Q: What does r2SCAN give for BaAu2SiTe4 (I222)?
A: The formation energy is -0.62 eV per atom.

Task: estimate the MACE-MPA-0 (machine-learned potential) result for LaYMn2Os2P4 (C222).
Answer: formation energy -0.86 eV per atom

Q: What does SevenNet-0 (machine-learned potential) give for Mg2YCu2 (I4/mmm)?
A: The lowest q = 0 optical phonon frequency ν_opt (minus sign if imaginary) is 90.63 1/cm.

Q: What does HSE06 give for RbMg2BO3Br2 (R32)?
A: The calculated bandgap is 5.73 eV.

Task: estimate the mBJ result for ZrVI6 (P-31m) (remark: not the ground state).
Answer: harmonic average of the effective mass of holes over crystal directions 1.583 m0 and max. atomic spin moment m_s 2.468 μ_B

Task: estimate the PBEsol result for Rh3PdGa2 (P2/m).
Answer: K_0 222 GPa

Q: What does r2SCAN+rVV10 give for HfPtPd2 (P4/mmm)?
A: The formation energy is -1.02 eV per atom.

Task: estimate the PBEsol result for Sr2CuPdAl6 (Amm2).
Answer: N(E) within ~0.4 eV of E_F 0.419 states/eV per atom, highest Γ-point phonon frequency of the simulation cell 317.8 1/cm and mixing enthalpy with respect to I4mm SrPdAl3 and I4mm SrCuAl3 -1.197 meV atom⁻¹